We ran GGA-PBEsol on Nb_Ti in a sheet of CdTiCl6 (1 out of 4) and found that its conduction band minimum below the vacuum level is 5.62 eV.
We ran GGA-PBE on the (11-20) face of Cd2SSe [R-3m] (7.9 Å thick) and found that its conduction band minimum below the vacuum level is 4.93 eV.
We ran GGA-PBE on the (100) face of In3Al2As2Sb3 [Imm2] (4.4 Å thick) and found that its conduction band minimum below the vacuum level is 3.87 eV.
When the (010) face of In3Al2As4Sb [Cm] (4.3 Å thick) is calculated with GGA-PBE, the conduction band minimum below the vacuum level is 3.67 eV.